Calculated properties

An oxygen vacancy defect in monoclinic HfO₂ (charge -2, spin 1, on the O site with 4 Hf at a mean 2.20 Å, about C1 symmetry, nucleus: Hf with 7 O at 2.06 to 2.24 Å, 3.42 Å from the atom with the most spin) was studied in r2SCAN on HSE06 geometries (remark: the ground state is unsure), where its Voronoi spin population of the atom equals 0.024 electrons.
The vacancy–selenium complex (v_Si–Se_Si) in Si (charge -1, spin 1/2, about Cs symmetry, nucleus: Si with 4 Si at 2.36 to 2.38 Å, 6.22 Å from the atom with the most spin, mean of 2 alike) was studied in PBEsol on HSE06 geometries (remark: not a gapped ground state in this method; sensitive to the k-mesh), where its Voronoi spin population of the atom equals 0.010 electrons.
Copper substituting for silicon in 4H-SiC (4H polytype, charge -1, spin 1, on the hexagonal site of Si, about C3v symmetry, nucleus: Si with 4 C at 1.84 to 1.90 Å, 3.14 Å from the atom with the most spin, mean of 3 alike) was studied in PBEsol on HSE06 geometries (remark: not fully relaxed), where its Voronoi spin population of the atom equals 0.005 electrons.
Within r2SCAN on HSE06 geometries, interstitial C in beta-Si3N4 (space group P63/m) (charge +1, spin 1/2, about C1 symmetry, nucleus: C with 2 N at 1.36 to 1.50 Å and 1 Si at 1.82 Å, part of the defect and with the most spin) is found to have a Voronoi spin population of the atom of 0.675 electrons.
Within DD-PBE0 on HSE06 geometries, the nitrogen–carbon complex (N_O–C_O) in alpha-quartz SiO₂ (charge 0, spin 1/2, about C1 symmetry, nucleus: Si with 3 O at 1.62 to 1.64 Å and 1 C at 1.87 Å, 1.87 Å from the atom with the most spin) is found to have a Voronoi spin population of the atom of 0.021 electrons.
The fluorine–vacancy complex (Fᵢ–v_Ge) in zinc-blende Si₀.₅Ge₀.₅ (space group F4̄3m) (an ordered alloy, charge -1, spin 1, about Cs symmetry, nucleus: Si with 4 Ge at 2.39 to 2.40 Å, 2.39 Å from the atom with the most spin, mean of 2 alike) was studied in DFT-HSE06, where its Voronoi spin population of the atom equals 0.038 electrons, its s-orbital spin population in the atom's PAW sphere equals 0.001 electrons, its p contribution to the site's PAW-sphere spin magnetisation equals 0.007 electrons and its d contribution to the site's PAW-sphere spin magnetisation equals 0.003 electrons.